DFT results

RPBE//rev-vdW-DF2 run on reaction Rh(cod)(Cp)* → Rh(cyclo[CCHCHCHCH])(cod)* + H* on Rh(211) precovered with 7.3 CO per nm², 1.78 nm² cell, cod: 1,5-cyclooctadiene finished: ETS relative to the gas-phase reactant = 3.91 eV, ETS(covered) − ETS(clean), both relative to the gas phase = 3.25 eV
r2SCAN+rVV10//rev-vdW-DF2 run on the reaction HCHO* → CH2* + O* on Ir(111) precovered with 2.5 Me-amd per nm², 1.61 nm² cell, Me-amd: N,N'-dimethylacetamidinate (remark: the same calculation in rev-vdW-DF2 missed its lab check on clean surfaces' barriers; any barrier to entering the layer is left out) finished: ETS relative to the gas-phase reactant = -0.19 eV
RPBE//rev-vdW-DF2 run on the reaction Ti(N(CH3)2)2Cl2* → Ti(N(CH3)2)2Cl* + Cl* on Al-terminated Al3Ti(110) precovered with 5.0 C2H5 per nm², 1.4 nm² cell (remark: only an estimate, as no saddle converged) finished: ETS relative to the gas-phase reactant = 2.43 eV
rev-vdW-DF2 run on surface reaction BH₃_ads → BH₂_ads + H_ads on Mo(110) with 4.5 × 10¹⁴ cm⁻² of preadsorbed N(CH₃)₂, surface cell area 1.12 nm² (remark: this method missed its lab check on clean surfaces' barriers; the layer rearranges into a higher form than its reference, and a lower one may exist; any barrier to entering the layer is left out) finished: ETS relative to the gas-phase reactant = -2.14 eV
RPBE//rev-vdW-DF2 run on MoO₂Br₂(ads) → MoOBr₂(ads) + O(ads) on MoSi₂(112) (tetragonal, Si termination, I precoverage 5.6 nm⁻²), surface cell area 1.24 nm² (remark: the barrier may be too high, as the path starts above the reactants' lowest state; the surface itself rearranges; the layer rearranges into a higher form than its reference, and a lower one may exist; the search may have missed a lower arrangement of the layer) finished: ETS relative to the gas-phase reactant = 1.75 eV, ETS(covered) − ETS(clean), both relative to the gas phase = 2.78 eV
rev-vdW-DF2 run on reaction Ru(Me-amd)2(CO)2* → Ru(Me-amd)(CO)2* + Me-amd* on Al-terminated RuAl(100) precovered with 1.9 Me-amd per nm², 1.61 nm² cell, Me-amd: N,N'-dimethylacetamidinate (remark: this method missed its lab check on clean surfaces' barriers; any barrier to entering the layer is left out; DFT didn't follow the whole path) finished: ETS relative to the gas-phase reactant = -1.27 eV
r2SCAN+rVV10//rev-vdW-DF2 run on the reaction SiH4* → SiH3* + H* on Si-terminated C54-TiSi2(111) precovered with 10.3 CH3 per nm², 1.36 nm² cell (remark: the same calculation in rev-vdW-DF2 missed its lab check on clean surfaces' barriers; the layer has a lower arrangement that the search missed; the surface itself rearranges; may include a further rebuilding of the surface) finished: ETS relative to the gas-phase reactant = 0.53 eV
RPBE//rev-vdW-DF2 run on the reaction Pt(CH3)3(Cp)* → Pt(CH3)3* + (Cp)* on Si-terminated PtSi(011) (axes b < a < c) precovered with 3.8 N(CH3)2 per nm², 1.58 nm² cell (remark: DFT didn't follow the whole path) finished: ETS relative to the gas-phase reactant = 2.74 eV
rev-vdW-DF2 run on the reaction Co(CO)3(NO)* → Co(CO)2(NO)* + CO* on Co/Si-terminated CoSi(100) precovered with 6.8 Cl per nm², 1.17 nm² cell (remark: this method missed its lab check on clean surfaces' barriers; the surface itself rearranges; the layer rearranges into a higher form than its reference, and a lower one may exist) finished: ETS relative to the gas-phase reactant = -0.13 eV
RPBE//rev-vdW-DF2 run on the reaction HCOOH* → HCOO* + H* on Ru(0001) precovered with 1.3 chd per nm², 1.59 nm² cell, chd: 1,3-cyclohexadiene (remark: the search may have missed a lower arrangement of the layer; any barrier to entering the layer is left out) finished: ETS relative to the gas-phase reactant = 0.23 eV
optB88-vdW//rev-vdW-DF2 run on WOF₄(ads) → WF₄(ads) + O(ads) on WSi₂(112) (tetragonal, Si termination, Cl precoverage 6.4 nm⁻²), surface cell area 1.24 nm² (remark: the same calculation in rev-vdW-DF2 missed its lab check on clean surfaces' barriers; the layer has a lower arrangement that the search missed; the saddle has no imaginary mode on a rigid slab; the surface itself rearranges; may include a further rebuilding of the surface) finished: ETS relative to the gas-phase reactant = 1.11 eV
r2SCAN+rVV10//rev-vdW-DF2 run on SiH₃CH₃(ads) → SiH₂CH₃(ads) + H(ads) on CoSi₂(111) (Si termination, Cl precoverage 9.9 nm⁻²), surface cell area 1.12 nm² (remark: the same calculation in rev-vdW-DF2 missed its lab check on clean surfaces' barriers; the layer has a lower arrangement that the search missed; the surface itself rearranges; the layer rearranges into a higher form than its reference, and a lower one may exist; may include a further rebuilding of the surface) finished: ETS relative to the gas-phase reactant = 2.09 eV